Simulation summary

We ran PET-OMat-S (machine-learned potential) on Ga₂NiRh₃ (space group P3̄m1, trigonal) and found that its ΔH_f is -0.47 eV atom⁻¹.
When Li₄CaP₂ (space group R3̄m, rhombohedral) is calculated with PET-MAD-S 1.6 (machine-learned potential), the ΔH_f is -0.97 eV atom⁻¹.
When NiCoLuAs₂ (space group P4/nmm, tetragonal) is calculated with PBEsol, the ΔH_f is -0.75 eV atom⁻¹.
When C16H12N8Te2 (space group P-1) is calculated with SOGGA (remark: doubtful: it includes the strain energy of another functional's geometry), the ΔH_f is 0.13 eV atom⁻¹.
We ran HSE06 on CsScSe₂ (space group R3̄m, rhombohedral) and found that its ΔH_f is -1.78 eV atom⁻¹.
We ran HSE06 on Al₂GaInBSb₅ (space group Cm, monoclinic) and found that its ΔH_f is -0.05 eV atom⁻¹.
We ran r²SCAN on CaAg2GeO4 (space group I222) and found that its ΔH_f is -1.55 eV atom⁻¹.
We ran LDA on Sn2SSe3 (space group P3m1) and found that its ΔH_f is -0.17 eV atom⁻¹.
When GaV₂Si (space group P6₃/mmc, hexagonal) is calculated with HSE06, the ΔH_f is -0.07 eV atom⁻¹.
When Pt₃TeSSe₄ (space group P3m1, trigonal) is calculated with r²SCAN (remark: doubtful: it includes the strain energy of another functional's geometry), the ΔH_f is -0.42 eV atom⁻¹.
When Bi₂MgSr₂BaO (space group I4mm, tetragonal) is calculated with MACE-MPA-0 (machine-learned potential), the ΔH_f is -1.24 eV atom⁻¹.
We ran PET-OMat-S (machine-learned potential) on Be₃Cd₄S₆Se (space group R3m, rhombohedral) and found that its ΔH_f is -0.67 eV atom⁻¹.
We ran r²SCAN on MgZn4S3Se2 (space group R3m) and found that its ΔH_f is -1.06 eV atom⁻¹.
We ran optPBE-vdW on Cd5Zn2Se7 (space group R3m) (remark: doubtful: it includes the strain energy of another functional's geometry) and found that its ΔH_f is -0.61 eV atom⁻¹.
When Nb₂Ag₂SeS₅ (space group Cm, monoclinic) is calculated with r²SCAN, the ΔH_f is -0.78 eV atom⁻¹.
We ran PBEsol on MgSi₂O₅ (space group Cmcm, orthorhombic) and found that its ΔH_f is -2.72 eV atom⁻¹.
We ran r²SCAN on AgCaF₄ (space group I4/mcm, tetragonal) and found that its ΔH_f is -2.77 eV atom⁻¹.
We ran TM on Ag₅SbO₄S (space group P4/nmm, tetragonal) (remark: doubtful: it includes the strain energy of another functional's geometry) and found that its ΔH_f is -0.44 eV atom⁻¹.
We ran r²SCAN on Al₅PdTb (space group P4/mmm, tetragonal) and found that its ΔH_f is -0.58 eV atom⁻¹.
When AgSr₂LiP₂ (space group Amm2, orthorhombic) is calculated with PBEsol, the ΔH_f is -0.89 eV atom⁻¹.
We ran r²SCAN on Sn₂Si₇C (space group R3m, rhombohedral) and found that its ΔH_f is 0.23 eV atom⁻¹.
When Au₂AgCuBa₄O₈ (space group I4/mmm, tetragonal) is calculated with SOGGA (remark: doubtful: it includes the strain energy of another functional's geometry), the ΔH_f is -1.52 eV atom⁻¹.
When AgCo₄Ru₂ (space group R3m, rhombohedral) is calculated with r²SCAN (remark: doubtful: it includes the strain energy of another functional's geometry), the ΔH_f is 0.27 eV atom⁻¹.
We ran r²SCAN on BiPtBaO₆ (space group P3̄1m, trigonal) and found that its ΔH_f is -1.32 eV atom⁻¹.